crystal  space group  method  mean atomic volume [Å³/atom]
Zn16Sn8O31Se  Cm, monoclinic  r2SCANh  11.8